First-principles data

Crystal  System  Method  Remark  Result
shorted metal-ferroelectric-metal structure of Pca2_1 ZrO2(001) with Ti-terminated TiN(111) as top and bottom electrodes  single-domain slab with 8 cation planes, rock-salt-structured TiN strained to match it, abrupt contacts, P = 0 for cubic fluorite  LDA on r²SCAN+rVV10 geometries  the same calculation in HSE06 missed its lab check; a band edge is near the Fermi level in r2SCAN+rVV10, so carriers may spill into the film  electron barrier height for polarization directed away from the interface 0.70 eV; n-type SBH (polarization into the interface) 0.23 eV; p-type Schottky barrier with polarisation pointing away from the interface 3.13 eV; Φp (P pointing toward the interface) 3.60 eV
amorphous ternary oxide containing gallium and zinc in a mole ratio of 1 to 1  Zn atom (neighbours O at 1.91, 1.94 and 2.03 Å; H at 1.64 Å; nearest metal Zn at 2.99 Å; 1.64 Å from the defect) at an O vacancy holding one H (charge -1; as H on metal; the missing O was bonded to 2 Ga and 2 Zn; nearest metals Ga at 1.3 Å, Zn at 1.8 Å, Zn at 2.1 Å, Zn at 3.2 Å and Zn at 3.4 Å)  LAK ΔSCF on r²SCAN geometries  not checked against measurements; a learned potential made the glass; metals trap two of the electrons, and in HSE06 such forms are almost never as stable as charge +1; without the cell's charged background, about 0.2 eV higher per unit of positive charge  Zn 2p binding energy relative to the average for zinc in the defect-free film -0.55 eV